Within BEEF-vdW, Fe3MnB2 (Fmm2) is found to have a density of states N(E) averaged over approximately EF ± 0.4 eV of 0.856 states/eV per atom, a spin polarization near the Fermi level of -4.38 % and a maximum local spin moment of 1.985 μB. Within MACE-MPA-0 (machine-learned potential), VCr3Se3S3 (P1) (remark: not the ground state) is found to have an isotropic aggregate VS of 2.971 km/s and a ΘD (elastic) of 366.7 K. Within r²SCAN+SOC, Na4CuNCl2 (Immm) is found to have a formation energy of -1.0 eV/atom. CuBS2 (I-42d) ((100) in-plane biaxial strain of +0.75%) was studied in PET-OMAD-S (machine-learned potential), where its volume per atom equals 14 Å³ per atom. LiKMoO4 (I-4) was studied in SevenNet-0 (machine-learned potential), where its volume per atom equals 20 Å³ per atom. Mg2AlSn (I4/mmm) was studied in PET-MAD-S 1.6 (machine-learned potential), where its lowest Γ-point phonon frequency excluding acoustic modes (imaginary reported as negative) equals 132.9 cm^-1. TaAgCu4 (F-43m) was studied in SevenNet-l3i5 (machine-learned potential), where its volume per atom equals 14 Å³ per atom. ZrSn3S7Se (P3m1) was studied in optB88-vdW, where its volume per atom equals 24 Å³ per atom. Within EV93, LiYS2 (I-42d) is found to have an effective mass of electrons of 0.95 m₀. Within HSE06, AlYGaSn (Pmmm) (remark: doubtful: it includes the strain energy of another functional's geometry) is found to have a formation energy of -0.5 eV/atom. Within PBEsol, NbCo4Al (F-43m) (uniaxially strained by +1.5% along [001]) is found to have a density of states N(E) averaged over approximately EF ± 0.2 eV of 1.239 states/eV per atom, an elastic strain energy of 1.777 meV atom⁻¹ and a stress along the uniaxial loading direction (positive for tension) of 3.163 GPa. Y3RuZn2 (P4/mmm) was studied in r2SCAN, where its ρλ along the c-axis equals 13.52 10⁻¹⁶ Ω m². Within HSE06, H4SnNCl3 (R3) is found to have a lowest Γ-point phonon frequency excluding acoustic modes (imaginary reported as negative) of 45.88 cm^-1. TaGaB (P2_1/m) was studied in r2SCAN, where its theoretical density equals 11.57 g cm⁻³, its average nearest-neighbor distance equals 2.225 Å and its average distance d_avg from Ga to the 9 nearest atoms equals 2.711 Å. Within HSE06, InNiBi (F-43m) (remark: doubtful: it includes the strain energy of another functional's geometry) is found to have a formation energy of -0.1 eV/atom. CsPbSb (R3m) was studied in LDA, where its volume per atom equals 40 Å³ per atom. Within r2SCAN, Zn4SnSiO8 (I-4) is found to have a lowest Γ-point phonon frequency excluding acoustic modes (imaginary reported as negative) of 81.27 cm^-1, a ⟨ε∞⟩ of 3.606, a directionally averaged long-wavelength refractive index of 1.899 and a birefringence Δn (ne − no) of -0.002. PbTi2SnO6 (Amm2) ((001) in-plane biaxial strain of +3.6%) was studied in r2SCAN, where its εzz (z normal to the (001) plane) equals -8.597 %. SnS2 (P4_2/nmc) was studied in r²SCAN+D3(BJ), where its theoretical density equals 3.921 g cm⁻³, its average nearest-neighbor distance equals 2.413 Å, its a-axis lattice constant equals 3.757 Å, its cell length c equals 10.97 Å and its mean Sn-site bond distance (CN = 4) equals 2.413 Å. Experimentally, SnS2 (hexagonal, P-3m1) has a density of 4.5 g/cm³. Within MACE-MPA-0 (machine-learned potential), ZrTa2Ru6In3 (Cmmm) is found to have a polycrystalline shear modulus in the Voigt-Reuss-Hill approximation of 90.40 GPa, a Hill-averaged Young's modulus of 233.7 GPa, a maximum phonon frequency at Γ (simulation cell) of 223.8 cm^-1, an alloy formation enthalpy from the P4/mmm parent compounds TaRu2In and ZrRu2In of -12.49 meV atom⁻¹, a ν (Hill average) of 0.293 and a vL (polycrystal) of 5.144 km/s. PtPd3 (Cmmm) was studied in PBEsol, where its volume per atom equals 15 Å³ per atom. Within HSE06, Cs2TeBr6 (I4/mmm) is found to have a calculated minimum direct band gap of 3.022 eV. LaNb2Ru3 (P4/mmm) was studied in r2SCAN, where its formation energy equals -0.3 eV/atom. Within r2SCAN, Cs2Na2Cd2Te3Se (C2) is found to have a theoretical density of 4.665 g cm⁻³, an average nearest-neighbor distance of 3.072 Å, an a-axis lattice constant of 6.731 Å, a lattice constant b of 15.69 Å, a cell length c of 6.733 Å and an interaxial angle β in the conventional cell of 90.82 degrees.